## PdSeS (space group P213)
PBEsol results
remark: doubtful: it includes the strain energy of another functional's geometry
mixing enthalpy with respect to Pa-3 PdSe₂ and Pa-3 PdS₂: 17.41 meV atom⁻¹

## Pd4SeS7 (space group R3)
PET-OMAD-S (machine-learned potential) results
remark: doubtful: the cell and its end members may not have kept one structure
mixing enthalpy with respect to Pa-3 PdSe₂ and Pa-3 PdS₂: 8.141 meV atom⁻¹